Computed values

formula  case  theory  remark  E$_{abs}$ for hole photoemission to the valence band from q = +1 (vertical) [eV]
baddeleyite-type HfO$_2$  Co-for-Hf substitution (Co$_{Hf}$), total spin moment of 2 μB in the +1 charge state and 3 μB in the 0 charge state, with a metastable structure in the 0 charge state  DD-r2SCAN  the same atoms are lower as another defect; the spin is unsure; a lower electronic state was found; the host also self-traps holes; such values missed their lab check  2.21